HSE gives an aluminum vacancy defect next to gallium at the aluminum position in wurtzite AlN (P6_3mc) (charge -1, spin 1, about C1 symmetry, nucleus: Al with 4 N at 1.86 to 1.89 Å, 1.89 Å from the atom with the most spin) a quadrupole coupling eQVzz/h of ²⁷Al of 4.21 MHz, a field-gradient asymmetry η of 0.83, a net spin on the atom (in its Voronoi cell) of 0.004 electrons, a net s spin on the atom (in its PAW sphere) of -0.003 electrons, a net p spin on the atom (in its PAW sphere) of -0.004 electrons and a net d spin on the atom (in its PAW sphere) of 0.005 electrons.

r²SCAN on HSE06 geometries predicts that tantalum at the aluminum position in α-Al2O3 (charge -1, spin 3/2, about C3 symmetry, nucleus: Al with 6 O at 1.84 to 2.01 Å, 3.51 Å from the atom with the most spin, mean of 3 alike) has a quadrupole coupling eQVzz/h of ²⁷Al of -6.64 MHz and a net spin on the atom (in its Voronoi cell) of 0.005 electrons.